Compound & Symmetry & Method & Formation energy [eV/atom] & observed \\
\hline
FSbTe & P6$_{3}$mc & r²SCAN+D4 & -1.04 & - \\
C$_{5}$Si$_{4}$Zr & R3m & GGA-PBE & -0.11 & - \\
AsPd$_{6}$Sn$_{2}$ & P-62m & r²SCAN & -0.50 & - \\
CeCoIn$_{4}$Mg & P4/mmm & r²SCAN & -0.28 & - \\
ZrReSi & P-62m & r²SCAN & -0.83 & - \\
ZnGa2GeN4 & Pmn21 & GGA-PBE & -0.30 & - \\
CuMg$_{4}$Ni$_{2}$O$_{8}$ & P-1 & r²SCAN & -2.03 & - \\
IrSm & Pm-3m & GGA-PBE & -0.62 & - \\
InPdSc$_{2}$ & Fm-3m & GGA-PBE & -0.61 & - \\
Al$_{3}$BeHf$_{2}$ & R-3m & r²SCAN & -0.46 & - \\
CaCl$_{3}$Rb & Pnma & r²SCAN & -2.58 & - \\
Br$_{6}$RuW & P-31m & r²SCAN+U+rVV10 & -0.52 & - \\
Cl$_{12}$NSc$_{7}$ & R-3 & r²SCAN+rVV10 & -2.31 & - \\
GaIrMn & P3m1 & GGA-PBE & -0.26 & - \\
GaLu & Cmcm & r²SCAN & -0.69 & - \\
B2 AlNi & Pm-3m & r²SCAN & -0.68 & formation enthalpy -118 kJ/mol (ordered) \\